Compound	Symmetry	Case	Method	Calculated electronic band gap [eV]
MgAg2SiS4(100) slab	I-42m, #121	13.7 Å film	HSE	2.20
IrZn2Ge	-	(0001) film, about 8 Å thick (on the ordered crystal's own axes), with Cd for the outermost Zn	HSE	0.00
BaMgS2	Pmmn, #59	-	HISS	3.61
K5AuP2(11-20) slab	R-3m, #166	5.6 Å film	r²SCAN	0.00
La2Os4Ga3CuC2	I4mm, #107	-	HSEsol+SOC	0.00
LaRh2Si2	I4/mmm, #139	-	HSE	0.00
Ir4Mg2CdSi	Fmm2	-	HSE	0.00
Co2Zn2Ga	P4/mbm	-	HISS	0.00
LuTlPo2	R-3m	(11-20) surface, 8.8 Å film	GGA-PBEsol	1.00
LiAgSc2Se4	I-4, #82	-	HSE	2.84
TiHf2NbC4(11-20) slab	R3m, #160	6.4 Å film	r²SCAN	0.00
KBaHgSb(110) slab	F-43m, #216	5.8 Å film	N12-SX	1.43